DFT results

Within r2SCAN, an extra Be atom in fluorosilicate glass (SiOF) with 7% F (charge +1, mean over cells' lowest sites) (remark: the glass is a bond-switching model) is found to have a Bader charge of Be of 1.77 e and a net spin moment of 1 μB.
Within r2SCAN, vacancy-assisted beryllium migration in NbC (niobium(IV) carbide) in Fm-3m (substitutional on the C site, paired with V_C) is found to have a Bader charge of Be (at the transition state) of 0.18 e, a magnetic moment of Be (at the transition state) of 0 μB, a relaxation volume (at the transition state) of 7.6 Å³, a shortest Be-C distance (at the transition state) of 1.93 Å and a shortest Be-Nb distance (at the transition state) of 2.30 Å.